Simulation summary

crystal  space group  case  theory  remark  result  expt.
O₅Sc₂Ti  Pnma  -  hybrid DFT (HSE06)  -  ΔE_f -3.5 eV atom⁻¹  -
LaNi₂Ru₃  P6/mmm  -  DFT (r2SCAN)  the magnetic order is undecided  magnetic moment 0.2 μ_B/atom  -
YCoSi3  I4mm  -  DFT (r2SCAN)  -  average volume per atom 15 Å³ per atom  -
As₄Cs₄NiPt  Amm2  -  hybrid DFT (HSE06)  -  calculated minimum vertical gap between the valence and conduction bands 1.71 eV; calculated energy gap including spin-orbit interaction 1.46 eV  -
LaAg35  P-6m2  -  DFT (LDA)  -  incompressibility 130 GPa  -
In₂Nd₃Ni₂Sn₅  Cmmm  (100) surface plane, non-spin-polarized  DFT (r2SCAN)  -  work function φ 3.9 eV  -
Cd₂₀Li₃Se₂₄V  R3  -  r²SCAN+rVV10  -  average volume per atom 28 Å³ per atom  -
TaSiSb  P4/nmm  -  vdW-DF-cx  with spin-orbit coupling  energy relative to competing phases 46 meV atom⁻¹  -
TaGa2Al  I4/mmm  -  DFT (r2SCAN)  -  shear modulus of elasticity 101 GPa; Young's modulus 245 GPa  -
Ba₃CCsF₄N₅  Cmme  -  hybrid DFT (HSE06)  -  calculated band gap 4.0 eV  -
CTi  P6₃/mmc  -  DFT (r2SCAN)  -  D_calc 4.81 g/cc; energy relative to competing phases 151 meV atom⁻¹; cohesive energy of the solid 6.97 eV atom⁻¹; D(E_F) 0.21 per eV per atom  CTi (Fm-3m): density 4.9 g/cm³ (fibre); CTi (cubic, Fm-3m): cohesive energy 7.1 eV per atom (atomization energy from thermochemical data at 298 K)
C₆N₃Ta₈  P-31m  (0001) surface plane  DFT (r2SCAN)  -  E_surf 1.5 J/m²  -
H₂Mg₉Mo₄N₁₆O₂W₄  P-3m1  -  r²SCAN+rVV10  -  average volume per atom 9 Å³ per atom  -
CrNb₁₀Te₁₆Ti  Pm  -  DFT (r2SCAN)  -  incompressibility 53 GPa  -
HfNiO₁₂W₃  R-3  (01-12) surface plane, slab: large  the study of adsorption in HSE06+D4 (starting from r²SCAN's structures)  -  OH adsorption energy (HSE06+D4) 1.36 eV  -
Cu₉O₁₀  P-1  (001) surface plane  r²SCAN+U+rVV10  -  E_surf 0.6 J/m²  -
B₃Mn  C2/m  -  DFT (r2SCAN)  -  largest local moment 2.78 μ_B; magnetisation μ_0M 0.00 T; magnitude of the spin polarisation P at the Fermi energy 0.00 %; ferromagnetic stabilization energy relative to the lowest competing magnetic order -110.7 meV per magnetic atom  -
Mg₁₂S₁₁Te  P2/m  -  DFT (r2SCAN)  -  average volume per atom 18 Å³ per atom  -
Gd₃OZn  Pm-3m  (110) surface plane  r²SCAN+rVV10  -  work function φ 2.9 eV  -
CaNiSn  Pnma  elements: metals  DFT (r2SCAN)  -  lowest formation energy of an A_B + B_A antisite defect pair 1.59 eV  -
Ge₄MgNi₈Zn₁₁  P1  -  r²SCAN+rVV10  -  ΔE_f -0.2 eV atom⁻¹  -
Cl₄Sn  P2₁/c  (10-1) surface plane  r²SCAN+rVV10  -  E_surf 0.1 J/m²  -
As₂S₁₁  P1  -  r²SCAN+D4  -  average volume per atom 26 Å³ per atom  -
La37Ga36  Immm  -  r²SCAN+rVV10, with faces that a learned potential relaxed and DFT didn't  -  formation energy of a 5 nm nanoparticle from MLIP-relaxed slabs (no DFT relaxation) -0.451 eV atom⁻¹  -
Zr3Os3SiP2  P-62m  -  DFT (PBEsol)  -  shear modulus of elasticity 119 GPa; Young's modulus 307 GPa  -
CsHf₄N₁₂RbSc₆  P2/m  -  DFT (PBEsol)  -  incompressibility 168 GPa  -
LiVP  P4/nmm  -  DFT (r2SCAN)  -  largest local moment 0.89 μ_B; magnetisation μ_0M 0.00 T; magnitude of the spin polarisation P at the Fermi energy 0.00 %; ferromagnetic stabilization energy relative to the lowest competing magnetic order -48 meV per magnetic atom  -
Mg2Pt6B  Fm-3m  -  DFT (r2SCAN)  -  shear modulus of elasticity 64 GPa; Young's modulus 173 GPa  -
Mg₂O₈Ti₃  P4₃32  -  DFT (r2SCAN)  -  ΔE_f -3.2 eV atom⁻¹  -
CaMg2B14C6N8  P-3  -  DFT (r2SCAN)  -  calculated minimum vertical gap between the valence and conduction bands 1.46 eV  -
Al₂Au₂Fe  I4/mmm  -  DFT (r2SCAN)  -  incompressibility 138 GPa  -
PuB6O12  R-3  -  r²SCAN+rVV10  -  D_calc 3.43 g/cc; energy relative to competing phases 153 meV atom⁻¹; cohesive energy of the solid 6.45 eV atom⁻¹  -